r2SCAN+U predicts that tetragonal CoZnMg6O8 in P4/mmm, no. 123 has an electron mass (in the ab plane) of 46 m_e.
r²SCAN predicts that monoclinic AlBiO3 in P21/c, no. 14 has an electron mass (at 13° from a) of 0.73 m_e, an electron mass (at 13° from the normal to the ab plane) of 1.0 m_e and an electron mass (along b) of 1.1 m_e.
r²SCAN gives monoclinic TaLi3O4 in P2/c, no. 13 an electron mass (at 26° from [101]) of 3.1 m_e, an electron mass (at 15° from [10−1]) of 3.2 m_e and an electron mass (along b) of 5.8 m_e.
r2SCAN+rVV10 predicts that monoclinic GaNaTeSe in Cc, no. 9 has an electron mass (along b) of 0.22 m_e, an electron mass (at 20° from c) of 0.24 m_e and an electron mass (at 20° from the normal to the bc plane) of 0.29 m_e.
r²SCAN gives hexagonal PbRbIO6 in P6322, no. 182 an electron mass (in the ab plane) of 0.47 m_e and an electron mass (along c) of 1.2 m_e.
r2SCAN+rVV10 predicts that rhombohedral Al2LiKCl8 in R-3, no. 148 has an electron mass (in the ab plane) of 0.43 m_e and an electron mass (along c) of 0.47 m_e.
r2SCAN+U predicts that Ni13Al4Sb2Si2O28 in C2/m has an electron mass (at 2° from a) of 1.7 m_e, an electron mass (at 2° from the normal to the ab plane) of 4.6 m_e and an electron mass (along b) of 6.8 m_e.
r²SCAN gives trigonal Pm2O3 in P-3m1, no. 164 an electron mass (in the ab plane) of 0.74 m_e and an electron mass (along c) of 0.98 m_e.
r2SCAN+U+rVV10 gives monoclinic CrHg2F8 in C2/m, no. 12 an electron mass (along b) of 12 m_e, an electron mass (at 17° from [10−1]) of 16 m_e and an electron mass (at 21° from [101]) of 39 m_e.
r2SCAN+U gives orthorhombic Ce2SiO4Se in Pbcm, no. 57 an electron mass (along b) of 29 m_e.
r²SCAN predicts that rhombohedral CdTl3K3F8 in R-3m, no. 166 has an electron mass (in the ab plane) of 0.47 m_e and an electron mass (along c) of 4.8 m_e.
r2SCAN+rVV10 gives tetragonal SnSe in I4mm, no. 107 an electron mass (in the ab plane) of 0.11 m_e and an electron mass (along c) of 0.12 m_e.